Computed values

baddeleyite (ZrO2), Al on the Zr site complexed with H at an interstitial site, charge -1, spin 1/2, about C1 symmetry, nucleus: O with 4 Zr at 2.16 to 2.28 Å, 2.18 Å from the atom with the most spin by DD-PBE0 on HSE06 geometries (remark: this charge is never the stable one) => ¹⁷O isotropic hyperfine coupling constant 0.81 MHz, ¹⁷O anisotropic hfi parameter (A∥ − a)/2 -6.11 MHz, local spin population from Voronoi analysis 0.071 electrons
alpha-Al2O3 (R-3c), C on O's site next to Hf on Al's site, charge 0, spin 1/2, about C1 symmetry, nucleus: O with 4 Al at 1.86 to 1.97 Å, 2.63 Å from the atom with the most spin by PBEsol on HSE06 geometries => ¹⁷O isotropic hyperfine coupling constant -21.1 MHz, ¹⁷O anisotropic hfi parameter (A∥ − a)/2 -5.90 MHz, ¹⁷O CQ 2.03 MHz, local spin population from Voronoi analysis 0.039 electrons
B1 MgO, Al on the Mg site complexed with Ti on the Mg site, charge 0, spin 3/2, about C2v symmetry, nucleus: O with 1 Al at 1.91 Å, 4 Mg at 2.02 to 2.33 Å and 1 Ti at 2.23 Å, 2.23 Å from the atom with the most spin, mean of 2 alike by PBEsol on HSE06 geometries (remark: not a gapped ground state in this method) => ¹⁷O isotropic hyperfine coupling constant -8.95 MHz, ¹⁷O anisotropic hfi parameter (A∥ − a)/2 0.96 MHz, ¹⁷O CQ -1.40 MHz, local spin population from Voronoi analysis 0.058 electrons
beta-Ga2O3, Fe on the Ga site complexed with In on the Ga site, charge +1, spin 2, on the Ga site with 6 O at a mean 2.00 Å and the Ga site with 6 O at a mean 2.00 Å, about C1 symmetry, nucleus: O with 2 Ga at 1.84 Å and 1 Fe at 1.97 Å, 1.97 Å from the atom with the most spin by HSE06 (remark: the ground state is unsure) => ¹⁷O isotropic hyperfine coupling constant -24.3 MHz, ¹⁷O anisotropic hfi parameter (A∥ − a)/2 -3.07 MHz, ¹⁷O CQ 6.01 MHz, η_EFG 0.05, local spin population from Voronoi analysis 0.141 electrons, site-projected net spin of s character (PAW sphere) 0.012 electrons
polar orthorhombic HfO2 (Pca21), W on the Hf site, charge +1, spin 1/2, about C1 symmetry, nucleus: O with 1 W at 1.93 Å and 2 Hf at 2.21 to 2.22 Å, 1.93 Å from the atom with the most spin by DD-PBE0 on HSE06 geometries (remark: the electron may be partly the host's own) => ¹⁷O isotropic hyperfine coupling constant -0.15 MHz, ¹⁷O anisotropic hfi parameter (A∥ − a)/2 -9.60 MHz, ¹⁷O CQ 4.12 MHz, local spin population from Voronoi analysis 0.062 electrons
alpha-quartz SiO2 (P3221), Re on the Si site, charge +1, spin 1, about C2 symmetry, nucleus: O with 1 Si at 1.66 Å and 1 Re at 1.82 Å, 1.82 Å from the atom with the most spin, mean of 2 alike by r²SCAN on HSE06 geometries (remark: in a test radical the isotropic part was over 25% off the all-electron value) => ¹⁷O isotropic hyperfine coupling constant -9.90 MHz, ¹⁷O anisotropic hfi parameter (A∥ − a)/2 5.50 MHz
HfZrO4 (Pc), Si on the Hf site complexed with H at an interstitial site, polar orthorhombic phase, Hf and Zr in alternate (001) planes, charge 0, spin 1/2, about C1 symmetry, nucleus: O with 1 Si at 1.64 Å, 1 Hf at 2.21 Å and 1 Zr at 2.22 Å, 1.64 Å from the atom with the most spin by DD-PBE0 on HSE06 geometries (remark: this charge is never the stable one) => ¹⁷O isotropic hyperfine coupling constant -56.4 MHz, ¹⁷O anisotropic hfi parameter (A∥ − a)/2 -12.4 MHz, local spin population from Voronoi analysis 0.072 electrons